DFT results

With r2SCAN-D4//ωB97X-D3(BJ), we obtain for the gas-phase dissociative ionization e⁻ + Cu(acac)(CO) → Cu(acac)⁺ + CO + 2 e⁻ (acac: acetylacetonato) (remark: not checked against measurements; the double hybrid and the other functionals disagree) a thermochemical threshold at 0 K of 9.33 eV.
Calculations on an orthorhombic (Pca2_1) Hf0.5Zr0.5O2(111) ferroelectric capacitor with Ru(0001) electrodes at zero bias (6 cation planes thick, ordered alloy, hcp Ru strained to fit the film, abrupt single-domain model, polarization counted from cubic fluorite, with 1/2 O removed and 1/2 F added for each outermost cation at its top interface) with LDA on r2SCAN+rVV10 geometries (remark: not checked against measurements) yield an average electron barrier of the two contacts, poled up minus poled down of 0.01 eV and an areal energy difference ΔE/A (polarised up minus polarised down) of -0.13 J/m2.
Calculations on the elementary step *AlH → *Al + *H on W(110) with harmonic transition-state theory on r2SCAN+rVV10//rev-vdW-DF2 (remark: the same calculation in rev-vdW-DF2 missed its lab check on barriers) yield a log10 k_fwd (s⁻¹) at 200 °C of 12.8, a log10 k_fwd (s⁻¹) at 300 °C of 12.8, a log10 k_fwd (s⁻¹) at 400 °C of 12.8 and a lg(k_rev/s⁻¹) at 300 °C, site-normalised, unit coverages of 9.5.
With DFT-r2SCAN, we obtain for a Zn atom (bonded to 3 O; to 5 O without the defect; 2.27 Å from the defect) at an O vacancy holding one H (charge +1; as H on metal; the missing O was bonded to 1 In and 2 Zn; nearest metals Zn at 1.8 Å, In at 2.2 Å, Zn at 2.3 Å, In at 2.8 Å and Ga at 3.1 Å) in melt-quenched amorphous InGaZnO4 (quench rate 270 K/ps) (remark: not checked against measurements; a learned potential made the glass; includes a lasting rearrangement of the glass; without the cell's charged background, about 0.2 eV higher per unit of positive charge; with the core hole its sign may differ) a Zn 1s binding energy shift without final-state effects, relative to the Zn average in the defect-free film of 0.75 eV and an initial-state contribution to the Zn 1s binding energy shift, referenced to the same atom with no defect present of 1.10 eV.
With RPBE//r2SCAN+rVV10, we obtain for the reaction SiPh(OMe)3 → SiPh(OMe)2* + OMe* (SiPh(OMe)3 = trimethoxy(phenyl)silane) on clean Cu(111) (1.48 nm² surface unit cell) (remark: not checked against measurements) a reaction energy with the products still adsorbed, referenced to the separated reactants of 2.48 eV.
Calculations on TlCu2Se2 in I4/mmm (r2SCAN structure) with LAK + Boltzmann transport with a constant mean free path (remark: not checked against measurements) yield a transverse orbital magnetoresistance Δρ/ρ at Bλ = 100 T nm (averaged over three axes) of 1.0 %, a transverse orbital magnetoresistance Δρ/ρ at Bλ = 1000 T nm (averaged over three axes) of 39 %, an orbital LMR at B × MFP = 100 T nm (mean of three axes) of 0.64 % and an orbital LMR at B × MFP = 1000 T nm (mean of three axes) of 23 %.
Calculations on an O atom (neighbours Ga at 1.87 Å (which has 3 O), Zn at 1.90 Å (3 O), In at 2.11 Å (5 O); 2.89 Å from the defect) at an O vacancy (charge +1; the missing O was bonded to 2 In, 1 Ga and 1 Zn; nearest metals Ga at 1.9 Å, In at 2.1 Å, Zn at 2.5 Å, In at 2.7 Å and Ga at 3.0 Å) in non-crystalline In–Ga–Zn oxide with [In]:[Ga]:[Zn] = 1:1:2 with HSE06 on r2SCAN geometries (remark: not checked against measurements; a learned potential made the glass; this form is never the stable one in HSE06) yield a Fermi contact coupling A_iso of ¹⁷O of -52.3 MHz, a ¹⁷O hyperfine principal value (smallest in magnitude) of -44.2 MHz, an intermediate-magnitude principal component of the oxygen-17 hyperfine interaction of -44.6 MHz and a ¹⁷O hyperfine coupling A_zz (largest-magnitude principal value) of -68.3 MHz.
With ωB97X-D3(BJ), we obtain for gaseous SiF3Br⁺ (doublet, cation of: bromotrifluorosilane) a Hirshfeld atomic charge of Si of 0.75 e, a Hirshfeld (stockholder) charge of each F atom of -0.11 e, a Hirshfeld atomic charge of Br of 0.57 e, a Hirshfeld spin density on Si of 0.03, a Hirshfeld spin density on each fluorine atom of 0.00 and a Hirshfeld spin density on Br of 0.96.
With r2SCAN ΔSCF on HSE06 geometries, we obtain for an O atom (bonded to 1 Si at 1.61 Å, 1 Zr at 2.07 Å and 1 Hf at 2.46 Å; 0.5 Å from the defect's centre; 0.1 Å into the orthorhombic Hf0.5Zr0.5O2 from the interface) at an O vacancy (charge +2; 0.3 Å into the orthorhombic Hf0.5Zr0.5O2 from the interface) in a stack of layer of (100)-oriented o-Hf0.5Zr0.5O2 with an amorphous SiO2 underlayer (remark: atoms' shifts narrowly missed their lab check; one small model of the interface; the alloy is an ordered stand-in; includes a wider rearrangement of the stack; atoms move off their sites; the defect has rebonded away from its first site; not converged with the cell's size) an O 1s core-level shift relative to the same atom in the defect-free structure of 0.89 eV.
With r2SCAN+rVV10, we obtain for a cluster of 2 Ta atoms on a 4H-SiC(0001) surface whose top-layer Si atoms are each terminated by a single H (lowest-energy configuration found, surface reaction allowed) (remark: it reacts with the surface, and a lower structure may well be missing) a d_min(Ta-Ta) in the cluster of 2.45 Å, a d_min to surface H of 1.78 Å, a q_B(cluster) of 2.27 e, a Hirshfeld net spin population N↑ − N↓ of the cluster of 0.0 μB and a cluster adhesion energy referenced to the unrelaxed gas-phase cluster in its supported shape (positive means bound) of 6.24 eV.
Calculations on the acid dissociation [CdF(H2O)5]⁺(aq) ⇌ [CdF(OH)(H2O)3](aq) + H2O + H⁺(aq) with r2SCAN-D4/SMD//B3LYP-D4 with 12 explicit outer waters (remark: the same calculation in ωB97M-V/SMD missed its lab check; the method's mean absolute error on like measurements is 2.6 log units) yield a negative base-10 logarithm of the acid dissociation constant at 25 °C of 8.9.
Calculations on 4H-SiC (P63mc) with As on 6.25% of the C sites (3.0×10²¹ cm⁻³) (periodic array of neutral dopants, site beside 4 Si (hexagonal), at the undoped r2SCAN lattice, site symmetry 3m, no spin-orbit coupling) with LAK on r2SCAN geometries (remark: not checked against measurements; another form is close in energy, and other methods may prefer it; its carriers are neither clearly free nor bound; the conduction band edge is ill-defined) yield a shift on doping of the fourth-lowest level into which the conduction band edge splits of 0.261 eV and a spectral weight of the fourth-lowest level into which the conduction band edge splits of 21 %.
Calculations on the point defect Ru_i in corundum (aluminium oxide) (global-minimum configuration found for each charge state) with DFT-r2SCAN (remark: the supercell may bias an open shell's anisotropy; not checked against measurements) yield a lowest eigenvalue of the elastic dipole tensor in charge state +1, with the Fermi level at the VBM (positive for lattice expansion) of 19.8 eV, a median eigenvalue of P_ij for q = +1 and E_F = E_v (positive = lattice expansion) of 22.1 eV and a maximum eigenvalue of the elastic dipole tensor P_ij for q = +1 and E_F = E_VBM (positive = expansive) of 37.1 eV.
Calculations on a free-standing (0001) film of 4 cation layers cut from hexagonal (P-3m1) La2O3 (planes indexed in a 3.9 × 3.9 × 6.1 Å lattice, (2×2) surface mesh, loading of 3 H2O/53 Å² on each face) with LDA on r2SCAN+rVV10 geometries (remark: not checked against measurements; the film left that phase as it relaxed, and what it became depends on the search; the phase may yet survive in DFT; sensitive to the arrangement of H) yield a size of the vacuum-level shift from one face to the other of 0.00 eV.
Calculations on As_Si-C_O in low quartz (silicon dioxide) (charge 0, spin 1/2, about C1 symmetry, nucleus: O with 1 Si at 1.61 Å and 1 As at 1.79 Å, 2.67 Å from the atom with the most spin) with DFT-HSE06 yield a spin-up minus spin-down p occupation in the atom's PAW sphere of 0.013 electrons.
Calculations on the point defect P_Ga in monoclinic gallia (1 × 10²⁰ defects per cm³ on tetrahedral gallium sites, each of charge +2, excluding scattering by free electrons and holes) with HSE06 (partly with r2SCAN force constants) + T-matrix and Boltzmann transport (remark: the same calculation in r2SCAN missed its lab check on dopants that give free carriers; the defect's scattering is probably a little low) yield a mean phonon scattering rate at 1.5 THz due solely to defect-induced IFC changes of 4.2 ns⁻¹, a mean phonon scattering rate at 2 THz due solely to defect-induced IFC changes of 20 ns⁻¹, a mean phonon scattering rate at 3 THz due solely to defect-induced IFC changes of 88 ns⁻¹, a mean phonon scattering rate at 4 THz due solely to defect-induced IFC changes of 100 ns⁻¹ and a mean phonon scattering rate at 6 THz due solely to defect-induced IFC changes of 98 ns⁻¹.